Q: What does r²SCAN give for a (112)-oriented intermetallic NbCuAu7In surface (space group #8)?
A: The γ_surf is 1.04 J/m^2.

Q: What does GGA-PBEsol give for MgZn2N2 (space group P-3m1)?
A: The computed bandgap energy is 0.31 eV.

Q: What does r2SCAN+U give for the chromium oxide Cr8O21 (space group #2)?
A: The rigidity modulus is 17 GPa and the Young's modulus is 43 GPa.

Task: estimate the r²SCAN result for the zinc rhodium fluoride ZnRhF7 (space group #74) (remark: the magnetic order is undecided).
Answer: site magnetic moment (max.) 0.96 Bohr magnetons and saturation magnetisation μ_0M_s 0.18 T

Q: What does RPBE give for the (2-1-16) surface plane of titanium telluride Ti2Te3 (space group #148)?
A: The RPBE adsorption energy of H is 0.14 eV.

Task: estimate the the study of a defect (r2SCAN+rVV10, against HSE06's band edges) result for interstitial H in Ga2TeSe (space group R3m).
Answer: energy of formation of the defect with the Fermi energy at the gap centre, in the growth limit that favours it 1.47 eV

Task: estimate the r²SCAN result for the (11-22) surface plane of scandium zirconium silicide Sc2Zr3Si3 (space group #193).
Answer: workfunction 3.55 eV

Q: What does r²SCAN give for the sodium barium aluminum oxide NaBa2AlO4 (space group #198)?
A: The volumetric mass density is 4.89 g/cc, the signed distance to the hull of all other phases (positive above) is 96 meV atom⁻¹ and the atomization energy per atom is 5.21 eV/atom.

Task: estimate the r²SCAN result for KMg6AlGe3O13(OH)F (space group P-1).
Answer: bulk elastic modulus 66 GPa

Task: estimate the HSE result for NaCu3Zn2Sn2Se8 (space group P-4).
Answer: computed band-gap energy (incl. SOC) 1.01 eV

Q: What does an optimally tuned hybrid (PBE-based, with a spin-orbit correction) give for the titanium tin oxide TiSn2O6 (space group #35)?
A: The computed Eg^dir − Eg (optimally tuned hybrid) is 0.00 eV.

Q: What does r²SCAN give for a (110)-oriented C15 Laves phase CeIr2 surface?
A: The workfunction is 3.99 eV.

Task: estimate the r²SCAN result for the scandium cobalt phosphide ScCoP (space group #62).
Answer: bulk elastic modulus 155 GPa

Q: What does r²SCAN give for the sodium cadmium oxide NaCd3O4 (space group #65)?
A: The atomic volume is 12.7 Å^3/atom.

Q: What does HSEsol give for OsSeS (space group #29)?
A: The net magnetic moment μ is 0.00 Bohr magnetons per atom.

Task: estimate the r²SCAN result for the potassium fluoride KF (space group #216).
Answer: E_form -2.81 eV/atom
When KF (Fm-3m) is measured, the formation enthalpy is -567.3 kJ/mol, or -2.94 eV/atom (298 K).

Q: What does HSE give for HgSi6O12 (space group Cmc21)?
A: The computed bandgap energy is 3.89 eV.

Task: estimate the r²SCAN result for the vanadium tungsten gold carbide V2WAu2C2 (space group #194).
Answer: rigidity modulus 85 GPa and Young's modulus 225 GPa

Task: estimate the BEEF-vdW, on RPBE's structures result for a (111)-oriented intermetallic CoGa2 surface (space group #123) (slab: large).
Answer: H adsorption energy (BEEF-vdW) -0.12 eV, S adsorption energy (BEEF-vdW) -1.30 eV and hydrogen adsorption energy minus sulfur adsorption energy with the BEEF-vdW functional 1.17 eV

Task: estimate the r2SCAN+U result for Fe5RhB2O12 (space group #11).
Answer: site magnetic moment (max.) 3.88 Bohr magnetons, saturation magnetisation μ_0M_s 0.00 T and E(lowest non-FM order) − E(FM) -142 meV per magnetic atom

Task: estimate the HSE result for TaNbO4 (space group C2/m).
Answer: computed bandgap energy 0.84 eV

Task: estimate the r²SCAN result for the yttrium aluminum carbide YAl3C3 (space group #160).
Answer: bulk elastic modulus 164 GPa

Task: estimate the HSE result for double perovskite LiLa2RuO6.
Answer: computed bandgap energy 2.57 eV

Q: What does r²SCAN give for intermetallic MnCo2NiAl4 (space group #166)?
A: The bulk elastic modulus is 160 GPa.

Q: What does r2SCAN+rVV10 give for a (011)-oriented U2V2O9(SeO4)2 surface (space group #2)?
A: The ionization energy (IE) calculated with a semilocal XC functional is 8.12 eV and the electron affinity (semilocal DFT) is 5.74 eV.

Task: estimate the band alignment (HSE06, as a correction to r2SCAN+rVV10) result for the (120) surface plane of yttrium tungsten oxide Y2WO6 (space group #19) (remark: about 0.3 eV more on a face of like energy).
Answer: ΔEc vs rutile TiO2 (HSE06, most stable face) 2.10 eV

Q: What does r2SCAN+rVV10 give for the hafnium tin sulfide HfSn2S6 (space group #162)?
A: The atomic volume is 23.2 Å^3/atom.

Q: What does r2SCAN+rVV10 give for the (10-1) surface plane of rubidium gallium selenide Rb2Ga2Se3 (space group #12)?
A: The ionization potential is 4.12 eV.

Q: What does r²SCAN give for Ca2LaMoO5N (space group #36)?
A: The E_form is -2.79 eV/atom.

Q: What does r2SCAN+U give for the lead vanadium oxide PbV2O7 (space group #14)?
A: The E_form is -1.90 eV/atom.

Task: estimate the r2SCAN+rVV10 result for Mo3Sb6As (space group I4/mmm).
Answer: volumetric mass density 8.49 g/cc, signed distance to the hull of all other phases (positive above) 66 meV atom⁻¹, atomization energy per atom 3.80 eV/atom and electronic density of states at the Fermi level N(EF) 0.84 per eV per atom

Q: What does TASK give for TaBO4 (space group #141)?
A: The computed energy difference ΔEg between the smallest direct and fundamental band gaps in TASK is 0.03 eV.